DFT results

Within DFT (PBEsol), an As dopant on a S site (site 1 of 3) in wurtz-stannite copper zinc silicon sulfide (1 in 16) (remark: doubtful: the moment doesn't fit the electron count, so bands are partly filled on this k-mesh) is found to have a M$_{tot}$ per cell of 0.777 μ_B and a largest on-site spin moment of 0.128 μ_B. A Na dopant on a Si site in rutile-type silica (12.5% Na) was studied in DFT (r2SCAN) (remark: doubtful: the moment doesn't fit the electron count, so bands are partly filled on this k-mesh), where its M$_{tot}$ per cell equals 2.656 μ_B and its largest on-site spin moment equals 0.444 μ_B.